Simulation summary

Formula	Space group	Case	Theory	Result	measured
Na3Ba3Au2	P-62m	-	r2SCAN	theoretical density 4.86 g cm⁻³; E$_{compound}$ − E$_{competing}$ phases 26 meV per atom; cohesive energy per atom 2.42 eV per atom; total density of states (TDOS) at E$_{F}$ 0.52 per eV per atom	-
Th3AsN3	R-3	-	r2SCAN+rVV10	theoretical density 8.95 g cm⁻³; E$_{compound}$ − E$_{competing}$ phases 23 meV per atom; cohesive energy per atom 7.05 eV per atom	-
rhombohedral Zr$_{2}$BN	R$\bar{3}$m, #166	-	r2SCAN	theoretical density 6.46 g cm⁻³; E$_{compound}$ − E$_{competing}$ phases 126 meV per atom; cohesive energy per atom 6.88 eV per atom; total density of states (TDOS) at E$_{F}$ 0.18 per eV per atom	-
Ba2MgMoO6	Fm-3m	-	r2SCAN	theoretical density 6.14 g cm⁻³; cohesive energy per atom 5.74 eV per atom	-
monoclinic C$_{6}$H$_{4}$N$_{2}$S$_{4}$	P2$_{1}$/c, #14	-	r2SCAN+rVV10	theoretical density 1.80 g cm⁻³; E$_{compound}$ − E$_{competing}$ phases 351 meV per atom; cohesive energy per atom 4.64 eV per atom	-
cubic ScIr$_{3}$B	Pm$\bar{3}$m, #221	-	r2SCAN+rVV10	theoretical density 15.17 g cm⁻³; E$_{compound}$ − E$_{competing}$ phases 98 meV per atom; cohesive energy per atom 7.34 eV per atom; total density of states (TDOS) at E$_{F}$ 0.41 per eV per atom	-
rhombohedral RbMo6Se7	R-3, no. 148	-	r2SCAN	theoretical density 5.99 g cm⁻³; E$_{compound}$ − E$_{competing}$ phases 9 meV per atom; cohesive energy per atom 4.47 eV per atom; total density of states (TDOS) at E$_{F}$ 0.35 per eV per atom	-
monoclinic Al$_{16}$Ge$_{6}$O$_{32}$(BO$_{4}$)(AsO$_{4}$)	Pm, #6	spin-restricted	r2SCAN	theoretical density 3.72 g cm⁻³; cohesive energy per atom 5.91 eV per atom	-
Ba2YCoO5	P21/c	-	r2SCAN+U	theoretical density 5.59 g cm⁻³; E$_{compound}$ − E$_{competing}$ phases 2 meV per atom	-
Bi2SeS2	Pnma	-	r2SCAN+rVV10	theoretical density 7.13 g cm⁻³; E$_{compound}$ − E$_{competing}$ phases 4 meV per atom; cohesive energy per atom 3.21 eV per atom	-
monoclinic CuNiCr$_{2}$O$_{8}$	C2/m, #12	-	r2SCAN+U+rVV10	theoretical density 4.29 g cm⁻³; E$_{compound}$ − E$_{competing}$ phases 3 meV per atom	-
orthorhombic BaCuScSe$_{3}$	Cmcm, #63	-	r2SCAN+rVV10	theoretical density 5.63 g cm⁻³; E$_{compound}$ − E$_{competing}$ phases -57 meV per atom; cohesive energy per atom 4.86 eV per atom	-
orthorhombic TbRhGe	Pnma, #62	-	r2SCAN	theoretical density 9.87 g cm⁻³; E$_{compound}$ − E$_{competing}$ phases -28 meV per atom; total density of states (TDOS) at E$_{F}$ 0.42 per eV per atom	-
orthorhombic K$_{2}$Li$_{2}$SnTe$_{4}$	Fmm2, #42	-	r2SCAN+rVV10	theoretical density 4.26 g cm⁻³; E$_{compound}$ − E$_{competing}$ phases 7 meV per atom; cohesive energy per atom 3.01 eV per atom	-
rhombohedral thallium arsenic selenide	R3m, #160	-	r2SCAN+rVV10	theoretical density 7.63 g cm⁻³; E$_{compound}$ − E$_{competing}$ phases -24 meV per atom; cohesive energy per atom 2.97 eV per atom	density 7.83 g/cm³
TaW	Fd-3m	-	r2SCAN	theoretical density 18.07 g cm⁻³; E$_{compound}$ − E$_{competing}$ phases 39 meV per atom; cohesive energy per atom 8.03 eV per atom; total density of states (TDOS) at E$_{F}$ 0.73 per eV per atom	-